Simulation summary

## monoclinic Cs₄Al₂O₄(O₂) [C2, No. 5]
r2SCAN0 results
volume: 21 Å^3/atom

## monoclinic cesium tantalum antimonide Cs₃TaSb₈(2 0 1̄) surface [C2, No. 5]
r2SCAN+rVV10 results
remark: may be polar
surface energy γ: 0.2 J/m2

## 2H-WS2 [P63/mmc]
hybrid DFT (HSE06) results
calculated band-gap energy: 1.6 eV
measured: band gap 1.35 eV (2H, bulk)

## Ti2Ta2O9 [P2/m], (110) surface
DFT (r2SCAN) results
ionization energy: 7.0 eV